* W(110) surface with a 1/2 ML (2×1) oxygen overlayer in threefold sites, surface W atom (bonded to O and 10 W, and to O of the adsorbate; 1.1 Å below the adsorbate-free surface's top heavy atom; one of 4 alike) beside reacted RuO4 (split into O2Ru (on W) and 2 × O (on W)), coverage 0.88 per nm²: PBEsol ΔSCF on r2SCAN+rVV10 geometries (remark: its lab check passed, but had no case like this; other products may be lower) W 4f7/2 core-level binding energy relative to E_F (calibrated against one experimental peak) 31.73 eV, W 4f7/2 BE shift from the substrate signal 0.34 eV